DFT results

- Al1 Ga1 O3 (space group Pmn21, no. 31): PBE+D3(BJ) (remark: doubtful: it includes the strain energy of another functional's geometry) formation energy -2.35 eV/atom
- Cu1 O2 Sn1 (space group P4mm, no. 99): DFT (LDA) (remark: doubtful: it relaxed to a cell whose proportions differ from the given one's by over 8%) density of states within about 0.2 eV of the Fermi level 0.469 states/eV per atom, mean Fermi velocity 3.348 10⁵ m/s
- Ge2 Hf1 O8 Ti1 (space group Immm, no. 71): DFT-PBE mean electron effective mass 0.45 m_e
- (010) In1 Sb1 Te3 surface (space group Cc, no. 9), 16.3 Å thick film: DFT-PBE ionization energy 5.26 eV
- (10-10) Br1 Cl1 K2 surface (space group R-3m, no. 166), 3.8 Å thick film: DFT (LDA) mean distance to the nearest neighbour 2.890 Å, distance between the film's outermost nuclei 7.706 Å, shortest distance between two atoms 2.770 Å
- tetradymite-type Sb2SeTe2 (space group R-3m, no. 166), neutral native Se interstitial (Se_i), referenced to the elemental phases, 35 atoms per supercell, biaxial ε∥ = +2% in (0001): PBE+D3(BJ) (remark: doubtful) formation energy 1.37 eV
- HfTa2NbN4 (space group P-6m2), Ti substituting for Hf, 1 in 4: DFT-PBE density of states within about 0.4 eV of the Fermi level 0.256 states/eV per atom
- (100) Ge1 O4 Si1 surface (space group Cmmm, no. 65), 9.1 Å thick film: PBE+D3(BJ) electron affinity 5.30 eV
- (100) N1 Ru1 Ta1 surface (space group P4/nmm, no. 129), 6.0 Å thick film: DFT-PBE density of states within about 0.2 eV of the Fermi level 0.776 states/eV per atom
- TiRuO4, (010) film, about 13 Å thick ({110} on the underlying tetragonal axes), with S for the outermost O: DFT-PBEsol density of states within about 0.2 eV of the Fermi level 0.569 states/eV per atom, spin polarisation near the Fermi level 10.45 %, largest spin moment on one atom 0.328 μB
- (100) Si2 Ti1 Zr1 surface (space group Pmn21, no. 31), 3.7 Å thick film: DFT-PBE mean distance to the nearest neighbour 2.522 Å, distance between the film's outermost nuclei 2.111 Å, shortest distance between two atoms 2.409 Å
- YAgGe (space group P31m), Si substituting for Ge (next to 3 Ag and 6 Y), 1 in 9: DFT-PBEsol density of states within about 0.4 eV of the Fermi level 0.188 states/eV per atom